Calculated properties

With PET-OMat-S (machine-learned potential), we obtain for ZrTa7 (P4/mmm, No. 123) a mean atomic volume of 19 Å³ per atom.
With PBEsol, we obtain for ordered W1.5Mo1.5Rh (P-4m2, No. 115) a mean atomic volume of 15 Å³ per atom.
With PBEsol, we obtain for MgZn7O8 (P3m1) (-1.5% biaxial strain in the (0001) plane) a mean atomic volume of 12 Å³ per atom.
Calculations on Li3AgAu2At6 (P31m) with PET-MAD-S 1.6 (machine-learned potential) yield a mean atomic volume of 38 Å³ per atom.
With optPBE-vdW, we obtain for AgMg2GaO4 (I-42m) a mean atomic volume of 13 Å³ per atom.
Calculations on Sr2AgCuS4 (C2/m, No. 12) with PET-OMAD-S (machine-learned potential) yield a mean atomic volume of 23 Å³ per atom.
With HSE06, we obtain for TiRu2Al3 (P4/mmm, No. 123) a mean atomic volume of 14 Å³ per atom.
With r2SCAN, we obtain for MgHg3SSe2Te (Cm, No. 8) (+1.2% biaxial strain in the (100) plane) a mean atomic volume of 30 Å³ per atom.
With LDA, we obtain for AgAuS2 (C2/m, No. 12) (+2% uniaxial strain along [100]) a mean atomic volume of 19 Å³ per atom.
Calculations on SrZnOTe (P63mc, No. 186) with r2SCAN+D3(BJ)-ATM yield a mean atomic volume of 23 Å³ per atom.
Calculations on CdTlSbTe (R3m, No. 160) with HSE06 yield a mean atomic volume of 36 Å³ per atom.
With r2SCAN+rVV10, we obtain for Hf2TiPt9 (P-3m1, No. 164) (-0.75% biaxial strain in the (0001) plane) a mean atomic volume of 15 Å³ per atom.
Calculations on YScV2O8 (I-4) with LDA+U yield a mean atomic volume of 11 Å³ per atom.
With r2SCAN, we obtain for HfZrSn2O8 (Immm, No. 71) a mean atomic volume of 12 Å³ per atom.
With rev-vdW-DF2, we obtain for AuPS2 (Cm, No. 8) a mean atomic volume of 22 Å³ per atom.
Calculations on NaIn2BiI6 (R3) with HISS yield a mean atomic volume of 44 Å³ per atom.